First-principles data

At the G0W0 from r²SCAN + r²SCAN relaxation energies level, a chromium interstitial defect (Cr_i) in aluminum nitride (remark: a lower state may be missing; less sure for a partly filled d or f shell; the host's gap may be too narrow; not converged with the cell's size; not checked against measurements) shows a transition level above valence band (+1/0) of 4.66 eV.